[r2SCAN meta-GGA] tetragonal Y2CoCuC [P4/mmm], with the lattice vectors of Y2CoPdC: mean density of states in a window of roughly ±0.2 eV centred on E_F = 0.374 states/eV per atom, maximum local spin moment = 0.000 μB, direction-averaged ω_p = 3.996 eV, in-plane Drude plasma frequency = 3.526 eV, ω_p ∥ c = 4.800 eV, orientationally averaged ρλ figure of merit = 16.15 10⁻¹⁶ Ω m²
[r²SCAN+SOC] anti-CdI2-type Ta2C, +1.6% (11-20) biaxial strain: mean density of states in a window of roughly ±0.2 eV centred on E_F = 0.184 states/eV per atom, strain energy E_s = 11.73 meV per atom, mean in-plane normal stress in the tension-positive convention = 8.422 GPa
[HSE06 hybrid DFT] C15 NbCr2 [Fd-3m], -1.6% uniaxial strain along [001]: mean density of states in a window of roughly ±0.2 eV centred on E_F = 0.572 states/eV per atom, strain energy E_s = 0.757 meV per atom, uniaxial stress (tension positive) = -0.233 GPa
[rev-vdW-DF2] NiAuSn [I4/mmm], -1.5% uniaxial strain along [100]: mean density of states in a window of roughly ±0.2 eV centred on E_F = 0.656 states/eV per atom
[optB88-vdW] orthorhombic Y3GaSe2 [Immm], -2% (001) biaxial strain: mean density of states in a window of roughly ±0.2 eV centred on E_F = 0.224 states/eV per atom
[rMGGAC] PbHgBe2Te4 [P3m1]: mean density of states in a window of roughly ±0.2 eV centred on E_F = 0.229 states/eV per atom
[r²SCAN+rVV10] tetragonal RuCo4Al5 [P4/mmm]: mean density of states in a window of roughly ±0.2 eV centred on E_F = 0.299 states/eV per atom
[vdW-DF2] tetragonal CuNb2Sb3 [P-4m2], uniaxial strain ε = +1.5% along [001]: mean density of states in a window of roughly ±0.2 eV centred on E_F = 0.720 states/eV per atom, strain energy E_s = 2.054 meV per atom, uniaxial stress (tension positive) = 1.907 GPa